Co-Cu-Al compound CoCuAl (space group F4̄3m, cubic), +1.5% (111) biaxial strain, out-of-plane dimension fixed | DFT (PBE) (remark: doubtful) | E(ε) − E(0): 3.845 meV/atom
ZnCdSe₂ (zinc cadmium selenide) (space group P3m1, trigonal), +1.2% (0001) biaxial strain | Stillinger-Weber (force field) | E(ε) − E(0): 2.785 meV/atom | average in-plane normal stress (+ tensile, − compressive): 1.500 GPa
CuInW₂O₈ (copper indium tungsten oxide) (space group P2, monoclinic), ε_[001] = -1%, uniaxial | DFT (PBE) | E(ε) − E(0): 0.624 meV/atom | uniaxial stress σ (positive in tension): -1.666 GPa
TiHfSiGe (space group Pm, monoclinic), -2% (001) biaxial strain | DFT (PBEsol) (remark: doubtful) | E(ε) − E(0): 10.47 meV/atom
MgZn₃O₄ (magnesium zinc oxide) (space group Pm, monoclinic), +0.75% (010) biaxial strain | PET-OMAD-S (machine-learned potential) | E(ε) − E(0): 0.866 meV/atom | average in-plane normal stress (+ tensile, − compressive): 1.576 GPa
inverse spinel magnesium gallate (space group Imma, orthorhombic), ε_[010] = -2.4%, uniaxial | r2SCAN meta-GGA | E(ε) − E(0): 5.314 meV/atom | uniaxial stress σ (positive in tension): -7.093 GPa
ScInGa2O6 (space group P-3m1), -1% biaxial strain in the (0001) plane | DFT (PBEsol) | E(ε) − E(0): 2.490 meV/atom | average in-plane normal stress (+ tensile, − compressive): -3.272 GPa
Ag₂GeO₂ (space group C2/c, monoclinic), ε_[001] = +1%, uniaxial | MACE-MPA-0 (machine-learned potential) | E(ε) − E(0): 0.483 meV/atom | uniaxial stress σ (positive in tension): 0.934 GPa